Within DFT-r2SCAN, Y2HfP3 (P-3m1) is found to have a formation enthalpy of -1.72 eV/atom.
Within DFT-r2SCAN, HfS (P63/mmc) is found to have a formation enthalpy of -1.54 eV/atom.
GdIr3B2 (P6/mmm) was studied in DFT-r2SCAN, where its formation enthalpy equals -0.74 eV/atom.
Within DFT-r2SCAN, Y3Sc3RhSi2 (Amm2) is found to have a formation enthalpy of -0.72 eV/atom.
Ca2Zn3Al5 (Ibam, #72) was studied in DFT-r2SCAN, where its formation enthalpy equals -0.31 eV/atom.
Y3Pt4Si6 (P21/m, #11) was studied in DFT-r2SCAN, where its formation enthalpy equals -1.10 eV/atom.
MnCo4Al5 (P4/mmm, #123) was studied in DFT-r2SCAN, where its formation enthalpy equals -0.48 eV/atom.
Within DFT-r2SCAN, La2Fe2Ga2C (C2/m, #12) is found to have a formation enthalpy of -0.36 eV/atom.
Within DFT-r2SCAN, Y2Ir3PtAl4 (P-4m2, #115) is found to have a formation enthalpy of -1.03 eV/atom.
Co5Ru (Cm, #8) was studied in DFT-r2SCAN, where its formation enthalpy equals 0.11 eV/atom.
LiCaBiCl6 (P-31c, #163) was studied in r2SCAN+rVV10, where its formation enthalpy equals -1.92 eV/atom.
Within DFT-r2SCAN, Ti5FeZn4 (P4/mmm, #123) is found to have a formation enthalpy of -0.23 eV/atom.
BaFe2CmO5 (P4/mmm, #123) was studied in r2SCAN+U, where its formation enthalpy equals -2.51 eV/atom.
La5Bi4Sb (I4/m, #87) was studied in r2SCAN+rVV10, where its formation enthalpy equals -1.35 eV/atom.
Within DFT-r2SCAN, EuHfS3 (Pnma, #62) is found to have a formation enthalpy of -2.09 eV/atom.
Bi4NbO8Br (Pbcn) was studied in DFT-r2SCAN, where its formation enthalpy equals -1.75 eV/atom.
BaGa12Ge4 (Im-3) was studied in DFT-r2SCAN, where its formation enthalpy equals -0.04 eV/atom.
Within DFT-r2SCAN, V2Se3 (P-1, #2) is found to have a formation enthalpy of -1.00 eV/atom.
Within r2SCAN+rVV10, CsKBr2F2 (I4mm, #107) is found to have a formation enthalpy of -1.97 eV/atom.
Mg8AgAl2 (Immm, #71) was studied in DFT-r2SCAN, where its formation enthalpy equals -0.01 eV/atom.
Within r2SCAN+U, SrZnPuO5 (C2/c, #15) is found to have a formation enthalpy of -2.59 eV/atom.
Within DFT-r2SCAN, Sr10Cu5W4MoO30 (I4/m, #87) is found to have a formation enthalpy of -2.48 eV/atom.
Li3TbY2S6 (C2/m, #12) was studied in DFT-r2SCAN, where its formation enthalpy equals -2.12 eV/atom.
(NH4)2Se2 (Amm2, #38) was studied in r2SCAN+rVV10, where its formation enthalpy equals -0.30 eV/atom.